TiAl2 in I41/amd, +2% biaxial strain in the (001) plane by TPSS => electronic DOS in a window of about ±0.4 eV centered on the Fermi energy 0.464 states/eV per atom
CdSnZn<sub>2</sub>Te<sub>4</sub> in #82, (001) plane strained biaxially by -0.75% by HSE06 => strain perpendicular to the (001) plane 1.128 %